First-principles data

When La4Ni3Pt3Mn2Si8 in C2 is calculated with LDA (remark: doubtful: it includes the strain energy of another functional's geometry), the E_f is -0.84 eV atom⁻¹.

We ran LDA on a (100)-oriented surface of BaAu2Sn2 in P4/nmm (t_film = 9.5 Å) and found that its DOS within ~0.2 eV of EF is 0.556 states/eV per atom.